Crystal  Space group  System  Method  Remark  Result  lab value
MoN  P-6m2  -  r2SCAN  -  E_f -0.49 eV per atom  MoN (phase not stated): formation enthalpy -70 kJ/mol, or -0.363 eV/atom
Ti3VB6  Amm2  -  r2SCAN  -  bulk modulus B_0 256 GPa  -
Al2TeO6  P4_2/mnm  temperature: 300, grain: 20  Boltzmann equation in r²SCAN  -  orientation-averaged phonon thermal conductivity at 300 K from r²SCAN Boltzmann transport calculations 32.61 W/mK; smallest eigenvalue of the κ_L tensor at 300 K (r2SCAN-BTE) 31.06 W/mK; κ_ph anisotropy ratio (max/min, 300 K, r2SCAN-BTE) 1.15; ⟨Γ/ω⟩ (phonon BTE, r2SCAN, 300 K) 0.61 %; wave-like tunneling fraction of the lattice thermal conductivity at 300 K from the Boltzmann transport equation with r2SCAN 1.25 %; mean phonon thermal conductivity κ_ph at 300 K and 20 nm grain size calculated with the r2SCAN functional 9 W/mK  -
PbSn2GeTe4  Cm  -  r²SCAN+rVV10  -  κ_ph,a (300 K, r2SCAN BTE) 1.14 W/mK; b-axis κ_l at T = 300 K obtained by solving the BTE with the r²SCAN functional 1.22 W/mK; lattice thermal conductivity along the c axis at 300 K (BTE, r2SCAN) 1.08 W/mK; κ-weighted median phonon MFP (r2SCAN, BTE, 300 K) 5.4 nm; isotopically pure average lattice thermal conductivity at 300 K (r2SCAN, BTE) 1.15 W/mK; four-phonon contribution to the total scattering rate of heat-carrying phonons at 300 K (BTE, r2SCAN) 15.9 %  -
CrWO4  Cmmm  temperature: 300, mass of: Cr, mass: 184.0  Boltzmann equation in r²SCAN+U, with Cr's mass set to 184  without scattering by spins  r2SCAN+U Boltzmann-transport lattice thermal conductivity κ_lat at 300 K, averaged over x, y and z, with the mass of one element artificially changed 42.57 W/mK; κ_L along the highest-κ_L direction with one element's mass modified (BTE, r²SCAN+U, 300 K) 60.88 W/mK; r2SCAN+U BTE phonon thermal conductivity κ_ph in the direction of poorest heat conduction at 300 K, with one element's atomic mass changed 32.42 W/mK; κ_L,max/κ_L,min at 300 K with the mass of one element modified (r²SCAN+U, BTE) 1.88; mean lattice thermal conductivity κ_l at 300 K with all elements monoisotopic and one assigned a different mass (Boltzmann transport, r2SCAN with a Hubbard U) 43.45 W/mK; a-axis phonon thermal conductivity κ_ph at T = 300 K (Boltzmann transport, r2SCAN with Hubbard U, one element's mass artificially changed) 34.40 W/mK  -
Y2Cu3Zn8Al6  R-3m  -  PBEsol  -  ρ 6.05 g/cm3; total density of states (TDOS) at E_F 0.23 per eV per atom  -
In2Sn3Bi2  Pnnm  -  r²SCAN+rVV10  -  total magnetic moment per atom 0.00 μB/atom  -
Sc2V11Ni3  P4/mmm  -  PBEsol  -  volume 13.3 Å^3/atom  -